Computed values

MgPbBr4 [P2/m, No. 10], Sn at the Pb position (Sn_Pb), substituted fraction x = 1/4 by HSE06+D3(BJ) => calculated widest gap near the Fermi level 3.442 eV, calculated gap between filled and empty levels 3.442 eV
Mo2Se3Te [Pm, No. 6], neutral missing Mo atom (V_Mo) (next to 2 Mo, 5 Se and 1 Te), 24 atoms/cell by r²SCAN => density of states within about 0.4 eV of the Fermi level 0.218 states/eV per atom
LiTcF6 [Fm-3m, No. 225], neutral Tc on the Li site (Tc_Li), 32 atoms/cell by r2SCAN+D3(BJ)-ATM (remark: doubtful: the average over energy may be far from the value at the Fermi level itself, and can even change the other way) => density of states within about 0.4 eV of the Fermi level 0.876 states/eV per atom
CoAl2Si2(010) surface [C2/m, No. 12], slab thickness = 7.3 Å by vdW-DF3-opt1 => work function 4.85 eV
CrF5 [Pbcm, No. 57], Mn at the Cr position (Mn_Cr), substituted fraction x = 1/4 by LDA+U => net spin moment of the cell 5 μB, largest spin moment on one atom 2.132 μB
K2HOBr [P21/m, No. 11] by r²SCAN => calculated smallest direct gap 4.295 eV
NaPbIrH6 [F-43m, No. 216] by GGA-PBEsol => mean electron effective mass 0.48 electron masses
Be2SSe [P-4m2, No. 115], P at the S position (P_S), substituted fraction x = 1/16 by LDA (remark: doubtful: the moment doesn't fit the electron count, so bands are partly filled on this k-mesh) => net spin moment of the cell 0.752 μB, largest spin moment on one atom 0.164 μB
AlBP2 [Pmn21], In substituting for Al, 1 in 8 by r2SCAN+D4 => calculated widest gap near the Fermi level 0.723 eV, calculated gap between filled and empty levels 0.723 eV
Ti5Ge2Si [Fmmm], neutral Ge-on-Ti antisite (14-fold site), 32-atom cell, from the pure elements by r²SCAN => formation energy 2.13 eV
CsZnCd3PAs2 [Fmmm] by WC (remark: doubtful: it includes the strain energy of another functional's geometry) => formation energy -0.24 eV per atom
PbCuAsF [P4/nmm] by GGA-PBEsol => density of states within about 0.4 eV of the Fermi level 0.321 states/eV per atom
Mg2GeO4 [P-3m1] by r²SCAN => formation energy -2.50 eV per atom
Ru2B3 [P63/mmc], Cl substituting for B (6-fold site), 1 in 24 by LDA (VWN) => density of states within about 0.4 eV of the Fermi level 0.369 states/eV per atom
HfS(110) surface [I41md, No. 109], slab thickness = 11.9 Å by HSE (remark: doubtful: it includes the strain energy of another functional's geometry) => surface energy 1.74 J/m²
Fe2Rh3Cu [P-3m1, No. 164] by r²SCAN => density of states within about 0.4 eV of the Fermi level 0.661 states/eV per atom, spin polarisation near the Fermi level -20.72 %, shear modulus (Hill average) 86.37 GPa, Young's modulus (Hill average) 228.5 GPa, elastic constant C11 359.6 GPa, elastic constant C12 156.2 GPa